Crystal	Symmetry	System	Method	Electronic density of states near the Fermi level (within about 0.2 eV) [states/eV per atom]	DOS spin polarization near E$_{F}$ [%]	Highest spin moment of any atom [μB]
Mn$_{2}$NbTe$_{6}$	C2/m, monoclinic	-1.6% biaxial strain in the (010) plane	HSE	0.464	25.95	3.910